We ran r2SCAN+SOC on germanium at the tin position (Ge_{Sn}) (site 1 of 2) in InSn3Te4 (P4/mmm) (site fraction 1/12) (remark: doubtful: it includes the strain energy of another functional's geometry) and found that its substitutional energy is 0.60 eV.